compound  symmetry  functional  electron effective mass m* [m_e]
CsCoRuCl$_6$  No. 5  r2SCAN+U+rVV10  28.00
BaCrSbO$_6$  No. 149  r2SCAN+U  17.00